Calculated properties

Formula, Case, Theory, Remark, "O 1s binding energy shift in the initial-state approximation, relative to the O mean in the pristine film [eV]", "O 1s BE shift (initial state only, same atom, defective minus pristine) [eV]"
low-density a-InGaZnO4 model with ρ = 4.75 g·cm⁻³, "O atom (bonded to 2 In and 1 Ga; 2.69 Å from the defect) at interstitial H (charge -1; as H on metal; nearest metals Zn at 1.7 Å, In at 2.2 Å, In at 2.2 Å, Ga at 2.9 Å and In at 3.3 Å)", DFT-r2SCAN, "not checked against measurements; a learned potential made the glass; usually not the lowest form at this charge; includes a lasting rearrangement of the glass; without the cell's charged background, about 0.2 eV higher per unit of positive charge; with the core hole its sign may differ", -0.49, -0.29